DFT results

monoclinic ZrO₂ (P21/c), clamped to the polar phase's (001) plane at 0% biaxial strain, in its own lowest orientation by r2SCAN+rVV10 => mean atomic charge of Zr from Bader analysis 2.68 e, mean atomic charge of O from Bader analysis -1.34 e